Crystal & Space group & Case & Functional & Remark & E_surf [J/m²] \\
\hline
Ca8Ga2Si & #12 & (110) surface, 9.9 Å thick film & WC & doubtful: it includes the strain energy of another functional's geometry & 0.75 \\
CsZnInP2 & C2/m & (010) surface, 4.2 Å film & PET-OMat-S (machine-learned potential) & - & 0.34 \\